We ran r2SCAN+rVV10 on Li on the Ni site (Li_Ni) in HfNi2Si2 [I4/mmm] (1-in-10 replacement) and found that its substitution energy is 0.96 eV.

When In on the Ga site (In_Ga) (8-fold site) in SrLaGa2 [P-1] (1-in-16 replacement) is calculated with vdW-DF2 (remark: doubtful: it includes the strain energy of another functional's geometry), the substitution energy is 0.22 eV.

We ran r2SCAN+SOC on In substituting for Au in Ni2AuSe3 [P-3m1] (1 in 6) (remark: doubtful: it includes the strain energy of another functional's geometry) and found that its substitution energy is -1.33 eV.

We ran r2SCAN+SOC on C on the N site (C_N) (site 2 of 5) in Hf3ZrTiN5 [R3m] (1-in-20 replacement) (remark: doubtful: it includes the strain energy of another functional's geometry) and found that its substitution energy is 1.17 eV.

When Cl on the F site (Cl_F) in Cs3SO4F [P-43m] (1-in-4 replacement) is calculated with LDA (remark: doubtful: it includes the strain energy of another functional's geometry), the substitution energy is 2.06 eV.

When As on the Zn site (As_Zn) in orthorhombic perovskite zinc metagermanate (1-in-8 replacement) is calculated with r2SCAN, the substitution energy is 4.29 eV.

When Cr substituting for Sn in rock-salt SnSe [Fm-3m] (1 in 16) is calculated with r2SCAN, the substitution energy is 0.16 eV.

We ran HSE06 on I on the Te site (I_Te) (next to 1 Cd, 1 Hg and 2 Mg) in Mg2CdHgTe4 [Amm2] (1-in-16 replacement) (remark: doubtful: it includes the strain energy of another functional's geometry) and found that its substitution energy is 0.86 eV.

We ran PET-OMat-S (machine-learned potential) on Cd substituting for Bi (site 2 of 2) in LaScBi2O6 [R3] (1 in 6) and found that its substitution energy is 1.07 eV.

When Se on the N site (Se_N) (site 6 of 6) in HfZr4NbN6 [P3m1] (1-in-18 replacement) is calculated with r2SCAN, the substitution energy is 3.27 eV.

When C on the N site (C_N) (site 3 of 5) in InGa5N5Sb [P3m1] (1-in-15 replacement) is calculated with PBEsol, the substitution energy is 2.80 eV.

When Ga on the Co site (Ga_Co) in L12 VCo3 (1-in-24 replacement) is calculated with PET-OMat-S (machine-learned potential), the substitution energy is -0.16 eV.

We ran r2SCAN+SOC on Y on the vanadium site (Y_V) in CV2 [P-3m1] (1-in-18 replacement) and found that its substitution energy is 3.02 eV.

We ran PBEsol on Co on the Nb site (Co_Nb) in A15 Nb3Ir (1-in-24 replacement) and found that its substitution energy is 0.92 eV.

When Ni substituting for Rh in LiZrRhSn [F-43m] (1 in 8) is calculated with vdW-DF-C09 (remark: doubtful: it includes the strain energy of another functional's geometry), the substitution energy is 1.68 eV.

When Ga on the Zn site (Ga_Zn) (site 2 of 8) in Zn8S3Se4Te [P3m1] (1-in-24 replacement) is calculated with PBEsol, the substitution energy is 1.41 eV.

We ran PET-OMAD-S (machine-learned potential) on Te substituting for Se in chalcopyrite AgGaSe2 [I-42d] (1 in 16) and found that its substitution energy is 0.48 eV.

When P on the N site (P_N) in Ti3ZnN [Cmcm] (1-in-6 replacement) is calculated with r2SCAN+rVV10, the substitution energy is 2.85 eV.

When Li on the Pd site (Li_Pd) (site 1 of 5) in Pd7Ag5 [Pmm2] (1-in-21 replacement) is calculated with PET-OMat-S (machine-learned potential), the substitution energy is -0.86 eV.

When As on the Se site (As_Se) in AuGaSe2 [P42/m] (1-in-16 replacement) is calculated with PBEsol (remark: doubtful: it relaxed to a cell whose proportions differ from the given one's by over 8%), the substitution energy is 1.78 eV.

We ran HSE06 on Al on the Ga site (Al_Ga) in Y5Ru2Ga [Fmmm] (1-in-4 replacement) and found that its substitution energy is 0.52 eV.

When Ga on the Pb site (Ga_Pb) in Rb4PbBr6 [R-3c] (1-in-4 replacement) is calculated with SevenNet-l3i5+D3(BJ) (machine-learned potential), the substitution energy is 0.77 eV.

We ran HSE06+D3(BJ) on Sb on the Te site (Sb_Te) (site 2 of 3) in HfZrSeTe3 [Cm] (1-in-18 replacement) (remark: doubtful: it includes the strain energy of another functional's geometry) and found that its substitution energy is 1.53 eV.

When S on the O site (S_O) in Sc3IrO [Cmcm] (1-in-6 replacement) is calculated with PBEsol, the substitution energy is 3.18 eV.

We ran vdW-DF2 on Sb on the Al site (Sb_Al) in vanadium aluminum carbide MAX phase (1-in-8 replacement) (remark: doubtful: it includes the strain energy of another functional's geometry) and found that its substitution energy is 1.86 eV.

When Sb on the As site (Sb_As) in Sc4AsTe3 [Cmmm] (1-in-4 replacement) is calculated with HSE06, the substitution energy is 1.08 eV.

When a substitutional Pd impurity (Pd_Ti) in alpha-titanium [P63/mmc] (1-in-36 replacement) is calculated with PBEsol, the substitution energy is -0.88 eV.

We ran PET-MAD-S 1.6 (machine-learned potential) on Br on the Se site (Br_Se) (next to 4 Ca) in BaCa2MgSe4 [Cmcm] (1-in-16 replacement) and found that its substitution energy is -0.26 eV.

When vanadium on the Cr site in A15 Cr3Rh [Pm-3n] (1-in-24 replacement) is calculated with MACE-MPA-0 (machine-learned potential), the substitution energy is -0.52 eV.

We ran PBEsol on Ge on the Mo site (Ge_Mo) in fergusonite calcium molybdate (1-in-4 replacement) and found that its substitution energy is 6.12 eV.

When Pb on the Ag site (Pb_Ag) (next to 4 Ag, 5 Al and 4 Cu) in Ag3CuAl3 [I4mm] (1-in-15 replacement) is calculated with MACE-MPA-0 (machine-learned potential), the substitution energy is 1.08 eV.

When Sb substituting for Si (next to 3 Si, 5 Ta and 2 V) in Ta4V2Si5 [C2/c] (1 in 20) is calculated with LDA (remark: doubtful: it includes the strain energy of another functional's geometry), the substitution energy is 2.50 eV.